[r²SCAN] rhombohedral In3 Se1(11-20) slab (space group R-3m), 9.8 Å film: work function = 4.0 eV
[HISS] monoclinic Pt4 S2 Se3 Te3 (space group Pm), I substituting for Te (I_Te) (site 2 of 3), 16.7% I: density of states within about 0.4 eV of the Fermi level = 0.229 states/eV per atom
[r²SCAN] tetragonal In1 Mg1 Pd14 (space group P4/mmm), neutral Pd vacancy defect (v_Pd) (site 4 of 5), 32-atom cell: mean outward shift of the defect site's first shell of neighbours = -0.045 Å, largest shift of a host atom = 0.100 Å
[LDA] tetragonal Al2 As1 Bi1 (space group I-42d): volume = 26 Å³ per atom
[PBEsol] orthorhombic Mg1 Sb2 Sn2 (space group Cmc2_1): shear modulus (Hill average) = 12.55 GPa, Young's modulus (Hill average) = 33.62 GPa, Poisson's ratio (Hill average) = 0.340, longitudinal speed of sound in a polycrystal = 2.908 km/s, transverse speed of sound in a polycrystal = 1.433 km/s, elastic Debye temperature = 158.8 K
[HSE06] tetragonal Hf1 In1 Pd6 (space group P4/mmm), neutral In vacancy defect (v_In), 32-atom cell, from the pure elements (remark: doubtful: it includes the strain energy of another functional's geometry): formation energy = 3.9 eV
[r2SCAN+SOC] orthorhombic C1 Cs1(010) slab (space group Pnma), 9.8 Å film (remark: doubtful: it includes the strain energy of another functional's geometry): surface energy = 0.2 J/m²
[r2SCAN+D3(BJ)-ATM] rhombohedral Cl6 K2 Rb1 Ti1 (space group R-3) (remark: doubtful: it includes the strain energy of another functional's geometry): formation energy = -2.2 eV per atom
[PBEsol] monoclinic Co2 Hf3 Si4 (space group C2/m): volume = 15 Å³ per atom
[HSEsol] tetragonal zinc selenide (ZnSe) (space group P4_2/mnm), (100) surface, 10.3 Å film: electron affinity = 3.6 eV [measured: ZnSe (F-43m): electron affinity 4.09 eV (approximate value)]
[HSE06] orthorhombic Co2 Fe1 Hf6 N6 (space group Fmmm): largest spin moment on one atom = 1.109 μB
[PBEsol] monoclinic Al1 Ga1 In2 N5 Sc1 (space group Cm): mean electron effective mass = 0.23 electron masses
[r²SCAN] PtPdCu2 (space group Fm-3m), (110) surface, 10.5 Å film: mean distance to the nearest neighbour = 2.558 Å, distance between the film's outermost nuclei = 8.466 Å, shortest distance between two atoms = 2.537 Å
[HISS+SOC] monoclinic Mo1 Ta1(010) slab (space group C2/m), 9.0 Å film: density of states within about 0.2 eV of the Fermi level = 0.561 states/eV per atom
[r²SCAN] HfZr2N (space group R-3m), F substituting for N, 1 in 7: density of states within about 0.4 eV of the Fermi level = 0.871 states/eV per atom
[PBEsol] tetragonal Cu2 Fe1 Pt1(100) slab (space group I-4m2), 5.5 Å film: surface energy = 2.1 J/m²
[LDA] monoclinic As6 Sc5 Ti1 (space group C2/m), neutral As vacancy defect (v_As) (site 1 of 2), 36-atom cell, from the pure elements (remark: doubtful: it includes the strain energy of another functional's geometry): formation energy = 3.4 eV
[GAM] rhombohedral Al2 Cu3 Te6 (space group R3): density of states within about 0.4 eV of the Fermi level = 0.539 states/eV per atom
[LDA] AgBi2O3F (space group P21/m), (010) surface, 7.1 Å film: electron affinity = 3.1 eV
[PET-OMAD-S (machine-learned potential)] trigonal Ag3 Pt2 Sc3 (space group P31m), neutral Ag antisite on the Pt site (Ag_Pt), 24-atom cell, from the pure elements: formation energy = 1.8 eV
[HSE03] tetragonal dinickel silicide (Ni2Si) (space group P4/nmm), (100) surface, 15.3 Å film: calculated band gap = 0.0 eV [measured: bulk Ni2Si (Pnma): band gap 0 eV (metallic, no gap)]
[PET-OMat-S (machine-learned potential)] tetragonal Ge1 La1 P1 Ru2 (space group I4mm): lowest optical phonon at the zone centre (negative if imaginary) = 105.7 cm⁻¹
[mBEEF] orthorhombic Ag2 Ba1 Bi2 (space group Cmme), Au substituting for Bi (Au_Bi) (5-fold site), 1 in 12 (remark: doubtful): density of states within about 0.4 eV of the Fermi level = 0.270 states/eV per atom
[LDA] CdHgZn2Te4 (space group Pm): formation energy = -0.3 eV per atom